Simulation summary

r²SCAN predicts that As3CsPd5 (Cmcm, #63) has a V/N of 19.9 Å3/atom.

r²SCAN gives MoZn6 (Fm-3m, #225) a bulk elastic modulus of 109 GPa.